Compound; Space group; System; Functional; Elastic tensor component C44 [GPa]; ν (Hill average); Isotropic aggregate VP [km s⁻¹]; Polycrystalline shear wave velocity [km s⁻¹]; Elastic-constant Debye temperature TD [K]
In2AlAs3; P3m1; on the lattice of In2GaAs3; SevenNet-0 (machine-learned potential); 18.15; 0.309; 3.978; 2.090; 229.9